{"compound": "Na2Si2O5 (amorphous)", "system": "one N2 molecule, at one cell's bottleneck, in a ring of 3 Na, 3 Si and 6 O atoms, centred 1.04 Å from the nearest atom of the undisturbed glass, closest contact N to Na 2.43 Å", "method": "r2SCAN on r2SCAN+rVV10 geometries", "remark": "not checked against measurements; a learned potential made the glass; bonds of the glass change; a lower path may be missing", "bottleneck energy of the easiest permeation path through the glass, relative to the permeant in vacuum [eV]": 1.68, "activation energy for diffusion, from the most stable site to the top of the easiest path through the glass [eV]": 1.59}
{"compound": "MgSiO3 (amorphous)", "system": "one He atom, at one cell's bottleneck, in a ring of 3 Mg, 3 Si and 6 O atoms, centred 1.73 Å from the nearest atom of the undisturbed glass, closest contact He to Mg 1.93 Å", "method": "r2SCAN+rVV10", "remark": "not checked against measurements; a learned potential made the glass", "bottleneck energy of the easiest permeation path through the glass, relative to the permeant in vacuum [eV]": 1.12, "activation energy for diffusion, from the most stable site to the top of the easiest path through the glass [eV]": 1.15, "zero-point energy correction to the permeation barrier [eV]": 0.08}